Computed values

Within optB86b-vdW, orthorhombic ordered Zr0.5Ti1.5N (Amm2) is found to have a density of states within about 0.2 eV of the Fermi level of 0.510 states/eV per atom. tetragonal Rh2NiZn4 (I4/mmm) was studied in HSE06, where its density of states within about 0.2 eV of the Fermi level equals 0.130 states/eV per atom.